First-principles data

## platinum iridium telluride PtIrTe$_{3}$ [R$\bar{3}$m]
r²SCAN+rVV10 results
absorption cross section per unit volume of a small sphere in water from 400 to 700 nm: 16 μm²/μm³
absorption cross section per unit volume of a small sphere in water from 700 to 1350 nm: 7.1 μm²/μm³

## YScPdZn intermetallic [F$\bar{4}$3m]
r²SCAN results
n(Zn 3d) per atom summed over filled states: 9.9
zinc 3d band centre (filled states only, Fermi level at zero): -7.36 eV

## Br$_{2}$HfI$_{4}$Tl$_{2}$ [C2/m]
r²SCAN+rVV10 results
volume per atom: 36.4 Å³ per atom

## SbSe$_{4}$U [C2/m]
r²SCAN+rVV10 results
average U Bader charge: 1.97 e
average Sb Bader charge: 1.07 e
average Se Bader charge: -0.76 e

## Al$_{2}$H$_{3}$O$_{7}$V [C2/m]
r²SCAN shifted to the HSE06 gap results
zero-frequency electronic refractive index: 1.74
optical dielectric constant: 3.02
index of refraction n for 589 nm light: 1.77
zero-frequency electronic birefringence Δn(0): 0.035
Δn(589 nm): 0.039
ν$_{d}$: 32

## Ti3Ni2Ir2 [C2/m]
r²SCAN results
R(450 nm): 58 %
R(550 nm): 58 %
R(633 nm): 58 %
R(650 nm): 58 %

## lanthanum copper zinc germanide La$_{2}$Cu$_{4}$ZnGe$_{3}$ [P$\bar{4}$m2]
r²SCAN results
minimum copper–germanium bond distance d$_{min}$: 2.43 angstrom
minimum copper–zinc bond distance d$_{min}$: 2.47 angstrom
minimum lanthanum–germanium bond distance d$_{min}$: 3.20 angstrom

## cesium potassium neptunium oxide Cs$_{2}$KNpO$_{5}$ [Immm]
r²SCAN shifted to the HSE06 gap + SOC results
calculated blueshift of the absorption onset from the bandgap: 0.19 eV
absorption threshold for vertical transitions at α = 10 μm⁻¹: 4.08 eV
direct absorption coefficient at 589 nm: 0.00 per μm
η$_{max}$ of an ideal 0.5 μm thick solar cell (direct transitions only): 5.8 %